Computed values

## NaNiSe2 in C2/c, (001) surface, t_film = 7.3 Å
PBEsol results
⟨d_NN⟩: 2.399 Å
extent of the slab's atomic coordinates along the surface normal: 6.092 Å
shortest nearest-neighbor distance: 2.192 Å

## TaNbO5 in Pmn21, (100) surface, t_film = 7.7 Å
PBE results
⟨d_NN⟩: 1.866 Å
extent of the slab's atomic coordinates along the surface normal: 6.320 Å
shortest nearest-neighbor distance: 1.823 Å

## CoTi, (110) film, about 12 Å thick, with Pt for the outermost Ti
PBEsol results
⟨d_NN⟩: 2.420 Å
distance between the outermost atomic planes: 10.32 Å
distance from a substituent to the closest unsubstituted atom of the slab: 2.546 Å

## sinoite (disilicon dinitride oxide), (010) surface, t_film = 11.0 Å
PBEsol results
⟨d_NN⟩: 1.654 Å
extent of the slab's atomic coordinates along the surface normal: 9.721 Å
shortest nearest-neighbor distance: 1.609 Å

## dimanganese antimonide in P4/nmm, (100) surface, t_film = 3.9 Å
PBEsol results
remark: not the ground state
⟨d_NN⟩: 2.629 Å
extent of the slab's atomic coordinates along the surface normal: 2.898 Å
shortest nearest-neighbor distance: 2.609 Å

## HfCu in Pm-3m, (110) surface, t_film = 4.5 Å
PBEsol results
⟨d_NN⟩: 2.596 Å
extent of the slab's atomic coordinates along the surface normal: 2.289 Å
shortest nearest-neighbor distance: 2.596 Å

## YInN2 in P4/mmm, (110) surface, t_film = 9.6 Å
PBE results
⟨d_NN⟩: 2.338 Å
extent of the slab's atomic coordinates along the surface normal: 7.227 Å
shortest nearest-neighbor distance: 2.303 Å

## Cr3S4 in C2/m, (001) surface, t_film = 15.5 Å
PBEsol results
remark: not the ground state
⟨d_NN⟩: 2.290 Å
extent of the slab's atomic coordinates along the surface normal: 14.90 Å
shortest nearest-neighbor distance: 2.182 Å

## AuCu3-type YSn3 in Pm-3m, (111) surface, t_film = 5.4 Å
PBEsol results
⟨d_NN⟩: 3.248 Å
extent of the slab's atomic coordinates along the surface normal: 2.737 Å
shortest nearest-neighbor distance: 3.248 Å

## yttrium scandate in P3m1, (11-20) surface, t_film = 5.3 Å
PBE results
⟨d_NN⟩: 2.045 Å
extent of the slab's atomic coordinates along the surface normal: 4.199 Å
shortest nearest-neighbor distance: 1.909 Å

## copper(II) selenide in Pmmn, 2D slab, 2L
PBE+D3(BJ) results
⟨d_NN⟩: 2.412 Å
distance between the outermost atomic planes: 10.10 Å
avg. interlayer spacing: 6.374 Å

## SnSi2CGe2 in P3m1, (11-20) surface, 7.6 Å film
r2SCAN results
⟨d_NN⟩: 2.161 Å
extent of the slab's atomic coordinates along the surface normal: 6.763 Å
shortest nearest-neighbor distance: 1.771 Å

## TiSSe in P3m1, sheet, 4 layers
PBE+D3(BJ) results
⟨d_NN⟩: 2.451 Å
distance between the outermost atomic planes: 20.31 Å
avg. interlayer spacing: 5.770 Å

## Au in Fm-3m, (111) surface, 9.5 Å film
r2SCAN results
⟨d_NN⟩: 2.904 Å
extent of the slab's atomic coordinates along the surface normal: 7.133 Å
shortest nearest-neighbor distance: 2.890 Å

## Hf2TiCN2 in Imm2, (010) surface, 9.0 Å film
PBE results
⟨d_NN⟩: 2.152 Å
extent of the slab's atomic coordinates along the surface normal: 6.836 Å
shortest nearest-neighbor distance: 2.034 Å

## rutile germanium dioxide, (001) surface, t_film = 5.8 Å
PBE results
⟨d_NN⟩: 1.827 Å
extent of the slab's atomic coordinates along the surface normal: 6.346 Å
shortest nearest-neighbor distance: 1.827 Å

## tantalum diselenide in C2/m, 2D slab, 2L
PBE+D3(BJ) results
⟨d_NN⟩: 2.562 Å
distance between the outermost atomic planes: 9.648 Å
avg. interlayer spacing: 6.124 Å

## ordered Ba0.5Sr0.5Mg in Cm, (010) surface, t_film = 8.1 Å
PBE results
⟨d_NN⟩: 3.291 Å
extent of the slab's atomic coordinates along the surface normal: 6.301 Å
shortest nearest-neighbor distance: 2.919 Å

## Ga2NAs in R3m, (11-20) surface, t_film = 5.4 Å
PBEsol results
⟨d_NN⟩: 2.041 Å
extent of the slab's atomic coordinates along the surface normal: 4.530 Å
shortest nearest-neighbor distance: 1.869 Å

## hexagonal tantalum disilicide, (0001) surface, t_film = 4.4 Å
PBE results
⟨d_NN⟩: 2.574 Å
extent of the slab's atomic coordinates along the surface normal: 2.404 Å
shortest nearest-neighbor distance: 2.574 Å

## ordered Ta0.75Nb0.25S2 in P-3m1, 2D slab, number of layers: 1
r2SCAN+D3(BJ) results
⟨d_NN⟩: 2.467 Å
distance between the outermost atomic planes: 3.040 Å
lattice parameter a: 6.747 Å

## C54 titanium disilicide, (010) surface, t_film = 4.1 Å
PBEsol results
⟨d_NN⟩: 2.458 Å
extent of the slab's atomic coordinates along the surface normal: 3.015 Å
shortest nearest-neighbor distance: 2.436 Å

## Al2Cd in I4/mmm, (100) surface, t_film = 7.6 Å
PBE results
⟨d_NN⟩: 2.841 Å
extent of the slab's atomic coordinates along the surface normal: 6.383 Å
shortest nearest-neighbor distance: 2.765 Å

## Li3LaBi2, (10-10) film, about 12 Å thick, with Cu for the outermost Li
PBEsol results
⟨d_NN⟩: 2.748 Å
distance between the outermost atomic planes: 10.96 Å
distance from a substituent to the closest unsubstituted atom of the slab: 2.501 Å